Compound; System; Method; Remark; Result
gaseous Ti(NMe2)2(OH); name: bis(dimethylamido)(hydroxo)titanium; B2GP-PLYP-D3(BJ)//ωB97X-D3(BJ); not checked against measurements; "vertical ionization energy 5.90 eV; adiabatic ionization energy 5.78 eV"
gaseous Si(OH)2(OEt)2; name: diethoxydihydroxysilane; ωB97M-V//ωB97X-D3(BJ); not checked against measurements; "vertical ionization energy 10.41 eV; adiabatic ionization energy 9.51 eV"
gaseous BH3(py); name: trihydrido(pyridine)boron; CCSD(T)//ωB97X-D3(BJ); not checked against measurements; "vertical ionization energy 9.84 eV; adiabatic ionization energy 8.54 eV; vertical electron affinity 0.15 eV; adiabatic electron affinity 0.50 eV; anion vertical detachment energy 0.56 eV"
gaseous SiHMe3; name: trimethylsilane; ωB97M-V//ωB97X-D3(BJ); not checked against measurements; "vertical ionization energy 10.73 eV; adiabatic ionization energy 9.62 eV"
gaseous RhH(CO); name: carbonylhydridorhodium; ωB97M-V//ωB97X-D3(BJ); not checked against measurements; "vertical ionization energy 8.14 eV; adiabatic ionization energy 7.98 eV; vertical electron affinity 0.40 eV; adiabatic electron affinity 1.27 eV; anion vertical detachment energy 2.17 eV"
gaseous Y(OH)3; name: trihydroxoyttrium; B2GP-PLYP-D3(BJ)//ωB97X-D3(BJ); not checked against measurements; "vertical ionization energy 10.36 eV; adiabatic ionization energy 9.78 eV"
gaseous IrCp(C4H6); name: (butadiene)(cyclopentadienyl)iridium; B2GP-PLYP-D3(BJ)//ωB97X-D3(BJ); not checked against measurements; "vertical ionization energy 7.34 eV; adiabatic ionization energy 6.86 eV"
gaseous YO; name: yttrium monoxide; PBE0-D3(BJ)//ωB97X-D3(BJ); not checked against measurements; "vertical ionization energy 6.18 eV; adiabatic ionization energy 6.12 eV; vertical electron affinity 1.17 eV; adiabatic electron affinity 1.18 eV; anion vertical detachment energy 1.23 eV"
gaseous Zr(SiH3)(OMe)3; name: trimethoxo(silyl)zirconium; PBE0-D3(BJ)//ωB97X-D3(BJ); not checked against measurements; "vertical ionization energy 8.27 eV; adiabatic ionization energy 7.58 eV; adiabatic electron affinity 0.12 eV; anion vertical detachment energy 1.05 eV"
gaseous SiF(OH)2; name: fluorodihydroxosilicon; ωB97M-V//ωB97X-D3(BJ); not checked against measurements; "vertical ionization energy 8.82 eV; adiabatic ionization energy 7.32 eV; vertical electron affinity 1.02 eV; adiabatic electron affinity 1.78 eV; anion vertical detachment energy 2.67 eV"
gaseous NHCl2; name: dichloroamine; r2SCAN-D4//ωB97X-D3(BJ); this method's mean absolute error is over its lab check's limit; vertical ionization energy 10.03 eV
gaseous LaBr3; name: lanthanum tribromide; PBE0-D3(BJ)//ωB97X-D3(BJ); -; vertical ionization energy 9.96 eV